First-principles data

With HSE06-D3(BJ)//r2SCAN+rVV10, we obtain for the reaction O-H* + SiMe3Cl + pyridine → O-SiMe3* + pyridine·HCl (first ligand exchange) on α-cristobalite SiO<sub>2</sub>(101) terminated by 4.9 non-geminal single silanol groups per nm² (surface cell area 1.63 nm²) (remark: r2SCAN+rVV10 missed its lab check on barriers) an E<sub>a</sub> (relative to the adsorbed state) of 1.09 eV, an apparent barrier referenced to separated reactants of -0.46 eV, a backward barrier from the adsorbed products of 1.27 eV and an overall kinetic barrier for reaction and desorption (largest cumulative climb between any state and a later one) of 1.09 eV.
Calculations on the *Ta(NH<sub>2</sub>)Cl<sub>5</sub> + *H → *Ta(NH<sub>2</sub>)Cl<sub>4</sub> + *HCl step over N-terminated ε-phase TaN(10-11) with harmonic transition-state theory on optB88-vdW//rev-vdW-DF2 (remark: the same calculation in rev-vdW-DF2 missed its lab check on barriers; only an estimate, as no saddle converged; a reactant or product has no intact minimum) yield a log10 k<sub>fwd</sub> (s⁻¹ per site, unit coverages) at 200 °C of -24.3, a log10 k<sub>fwd</sub> (s⁻¹ per site, unit coverages) at 300 °C of -17.6 and a log10 k<sub>fwd</sub> (s⁻¹ per site, unit coverages) at 400 °C of -13.0.
With r2SCAN+rVV10, we obtain for a zero-bias junction of w-Al<sub>0.67</sub>Sc<sub>0.33</sub>N(0001) with Rh-terminated RhAl(001) on both sides (8 cation planes thick, ordered alloy with zigzag chains of the rarer cation, CsCl-type RhAl strained to fit the film, abrupt single-domain model, at the interface that the polarization points away from) (remark: not checked against measurements; the electrode is strained by up to 5.3%) an areal density of Al(film)–Rh(electrode) contacts of 13.3 per nm², a shortest contact distance between film Al and electrode Rh atoms of 2.71 angstrom and an interatomic distance averaged over Al(film)···Rh(electrode) contacts of 2.96 angstrom.
Calculations on the reaction SbCl3(g) → SbCl2* + Cl* (dissociative adsorption) at two bonded surface atoms (bare Si and bare Si) on otherwise H-covered Si(110) (1.25 nm² cell) with RPBE//r2SCAN+rVV10 (remark: not checked against measurements) yield a product energy referenced to the separated reactants of -1.67 eV.
With scalar-relativistic LDA, we obtain for an isolated pair of neutral Al and La atoms (lowest electronic state found, head-on collision, by centre-of-mass energy) (remark: not checked against measurements) a turning-point distance for a collision energy of 1 eV of 1.977 angstrom, a turning-point distance for a collision energy of 3 eV of 1.861 angstrom, a turning-point distance for a collision energy of 10 eV of 1.647 angstrom, a turning-point distance for a collision energy of 30 eV of 1.399 angstrom, a turning-point distance for a collision energy of 100 eV of 1.080 angstrom and a turning-point distance for a collision energy of 300 eV of 0.790 angstrom.
With RPBE, we obtain for Mn segregated to the coincidence interface between Cu(111) and C-terminated 3C-SiC(-1-1-1) (areal solute density 1/0.72 nm⁻², commensurate 13:9 surface cells, θ = 13.9°, ε(SiC) = -1.4%, -1.4%) (remark: the same calculation in r2SCAN missed its lab check; an idealized interface, with no sites tried inside the SiC; includes a transfer of charge that parted faces wouldn't have) a Rice-Wang strengthening energy per solute atom (positive = strengthening, negative = embrittling), solute remaining on the SiC surface of -0.54 eV.
Calculations on F⁻-induced Hf–O bond scission in the HfO<sub>2</sub> model cluster Hf(OH)<sub>3</sub>-OHf(OH)<sub>3</sub> in water (1 further explicit water, etchant at 1 mol/L, a path on which the metal first binds the new group) with r2SCAN-D4/SMD//B3LYP-D4 (remark: this method missed its lab check; includes the metal's uptake of water; the metal may hold too few waters; with so few waters the separated reactants lie too high, so the etchant seems too reactive; forms with a further bridge, which can be much lower, were left out) yield a Gibbs energy ΔG of the post-reactive complex relative to the reactants at infinite separation (25 °C) of -55.1 kJ/mol.
Calculations on the gas-phase ion-pair formation e⁻ + IrMeF → IrMe⁺ + F⁻ + e⁻ with B2GP-PLYP-D3(BJ)//ωB97X-D3(BJ) (remark: not checked against measurements; a ground state's spin is unsure) yield a 0 K thermochemical threshold energy of 8.99 eV.